| Crystal | Symmetry | Case | Theory | Result |
|---|---|---|---|---|
| Pt₃Pd | Cmmm | - | r²SCAN-L | density of states N(E) averaged over approximately E_F ± 0.2 eV 1.943 states/eV per atom; Fermi velocity averaged over the Fermi surface 3.043 10⁵ m/s |
| TiNb₂B₆ | R3̄m | - | SCAN+rVV10 | density of states N(E) averaged over approximately E_F ± 0.2 eV 0.255 states/eV per atom |
| CoCuIn3 | P3m1 | +3% biaxial strain in the (11-20) plane | DFT-HSE06 | density of states N(E) averaged over approximately E_F ± 0.2 eV 0.302 states/eV per atom |
| Ni₄AuSn₃ | P4/mmm | lattice fixed to that of Ni₄AuGa₃ | DFT-PBEsol | density of states N(E) averaged over approximately E_F ± 0.2 eV 0.371 states/eV per atom |
| ZrHf₂B₆ | P6/mmm | - | HSE12s | density of states N(E) averaged over approximately E_F ± 0.2 eV 0.081 states/eV per atom |
| BaNiSn3 | I4mm | +1% biaxial strain in the (001) plane | DFT-r2SCAN | density of states N(E) averaged over approximately E_F ± 0.2 eV 0.376 states/eV per atom; E_strained − E_unstrained 2.034 meV atom⁻¹; avg. in-plane stress (+ = tension) 1.145 GPa |
| SrAl₂ | I4₁/amd | lattice fixed to that of SrZn₂ | vdW-DF-C09 | density of states N(E) averaged over approximately E_F ± 0.2 eV 0.684 states/eV per atom |
| TiAs | P4/nmm | - | MS1 | density of states N(E) averaged over approximately E_F ± 0.2 eV 0.668 states/eV per atom; Fermi velocity averaged over the Fermi surface 3.843 10⁵ m/s |
| LaPt₂Zn₂ | P4/mmm | - | HISS | density of states N(E) averaged over approximately E_F ± 0.2 eV 0.372 states/eV per atom |
| RhPtAl₂ | Cmmm | - | HSEsol | density of states N(E) averaged over approximately E_F ± 0.2 eV 0.210 states/eV per atom; Fermi velocity averaged over the Fermi surface 10.18 10⁵ m/s |
| CdGeBi2 | I-42d | - | PBEsol+D3(BJ) | density of states N(E) averaged over approximately E_F ± 0.2 eV 0.140 states/eV per atom |
| NbMnRuIr | F-43m | +1% biaxial strain in the (111) plane | LAK | density of states N(E) averaged over approximately E_F ± 0.2 eV 0.159 states/eV per atom; Fermi velocity averaged over the Fermi surface 5.024 10⁵ m/s; near-E_F spin polarization 6.94 %; largest single-site spin moment (m_max) 3.992 Bohr magnetons |